Simulation summary

strontium zinc tungstate (Sr$_2$ZnWO$_6$) (P2$_1$/c, #14) (under biaxial strain of +1.5% in the (001) plane) was studied in PET-OMat-S (machine-learned potential), where its strain energy per atom equals 2.554 meV per atom and its average in-plane stress (tensile positive) equals 2.034 GPa. Within WC, Co$_3$Rh$_3$W$_2$ (Amm2, #38) is found to have an electronic density of states near the Fermi level (within about 0.2 eV) of 0.720 states/eV per atom, a spin polarization near the Fermi level of -2.93 % and a largest local magnetic moment (spin contribution) of 0.483 μ_B.